Zr(NEtMe)4 adsorbed on Si(111), with one CH3 on each top Si atom, coverage 0.65 per nm², intact / r2SCAN+rVV10 / shortest non-bonded adsorbate H to surface H distance: 2.23 Å